DFT results

When a neutral Cl-on-P antisite in Ba2TlPCl2 (space group P-6m2) (24-atom cell, from the pure elements) is calculated with AM05, the defect formation enthalpy ΔH$_f$ is -3.0 eV.
When a (101)-oriented In$_2$AsSb surface (space group P4/nmm, #129) (8.5 Å film) is calculated with r²SCAN, the average nearest-neighbor distance is 2.760 angstrom, the distance between the top and bottom atomic planes of the slab is 6.698 angstrom and the closest atom–atom distance is 2.623 angstrom.